{"compound": "monoclinic HfO2", "space_group": "P21/c", "system": "Si on Hf's site next to a vacancy of O, charge 0, on the O site with 3 Hf at 2.04 to 2.14 Å", "method": "r2SCAN", "remark": "such values missed their lab check, which had only other elements; the frozen core may make Hf's shifts 10 to 20% too large", "ΔEB(Hf 4f) w.r.t. perfect bulk (initial-state approx., 1 atom, 2.4 Å from defect center) [eV]": 0.10, "ΔEB(Hf 4f) w.r.t. perfect bulk (initial-state approx., 1 atom, 3.1 Å from defect center) [eV]": 0.35, "ΔEB(Hf 4f) w.r.t. perfect bulk (initial-state approx., 1 atom, 3.8 Å from defect center) [eV]": 0.02}
{"compound": "HZO (HfZrO₄)", "space_group": "Pc", "system": "Mg_Hf, -2 charge state, polar o-phase, Hf and Zr ordered on alternate (001) planes", "method": "r2SCAN", "remark": "such values missed their lab check, which had only other elements; the frozen core may make Hf's shifts 10 to 20% too large", "ΔEB(Hf 4f) w.r.t. perfect bulk (initial-state approx., 1 atom, 3.5 Å from defect center) [eV]": -0.34, "ΔEB(Hf 4f) w.r.t. perfect bulk (initial-state approx., 1 atom, 3.6 Å from defect center) [eV]": -0.43}